Calculated properties

With r2SCAN+rVV10, we obtain for Be5Cd2Te7 (#119) a bulk modulus of 55 GPa.

Calculations on RhCaO3 (#63) with r²SCAN yield a bulk modulus of 175 GPa.

With r²SCAN, we obtain for TiNi4Ga3 (R-3m) a bulk modulus of 177 GPa.

With r2SCAN+rVV10, we obtain for MoWSe4 (#6) a bulk modulus of 50 GPa.